Crystal	Space group	Case	Theory	Result
KGaTe₂	I4/mcm, No. 140	neutral vacancy on the gallium sublattice (V_Ga)	r²SCAN+rVV10	M_tot(with vacancy) − M_tot(pristine) 1 μ_B
NaGe3P3	Pmc21	-	derived from HSE06, and from the study of doping limits (r²SCAN, against HSE06's band edges)	Fermi energy range ΔEF between the two doping limits 1.02 eV